DFT results

Q: What does HSE06 hybrid DFT give for rutile tin dioxide (biaxial ε∥ = -1.5%, (100) plane)?
A: The average electron effective mass is 0.24 m_e.
Measurements on unstrained SnO2 (P42/mnm) find an electron mass of 0.3 m_e (density-of-states).